Calculated properties

Nb on the Ga site (Nb_Ga) in indium gallium zinc oxide (ZnInGaO₄) (space group R3m, No. 160) (ordered approximant, net defect charge +2 e, 1×10²⁶ defects/m³, e-ph scattering omitted) was studied in HSE06 (partly with r2SCAN force constants) + T-matrix and Boltzmann transport (remark: the same calculation in r2SCAN missed its lab check on dopants that give free carriers; the defect's scattering is probably a little low; the real, disordered material conducts heat much less well), where its average phonon-defect scattering rate at 0.5 THz due to force-constant changes only equals 0.010 ns⁻¹, its average phonon-defect scattering rate at 1 THz due to force-constant changes only equals 0.15 ns⁻¹, its average phonon-defect scattering rate at 1.5 THz due to force-constant changes only equals 0.73 ns⁻¹, its average phonon-defect scattering rate at 2 THz due to force-constant changes only equals 2.5 ns⁻¹, its average phonon-defect scattering rate at 3 THz due to force-constant changes only equals 40 ns⁻¹ and its average phonon-defect scattering rate at 4 THz due to force-constant changes only equals 53 ns⁻¹.
Hf on the Y site (Hf_Y) in YAl₃N₄ (yttrium aluminum nitride) (space group Cm, No. 8) (ordered alloy, elemental reference states for all atomic chemical potentials) was studied in rev-vdW-DF2 with HSE06 band edges (remark: not checked against measurements), where its defect formation enthalpy with the Fermi energy at midgap equals -1.40 eV and its favoured charge state with the Fermi energy at the middle of the band gap equals 1 e.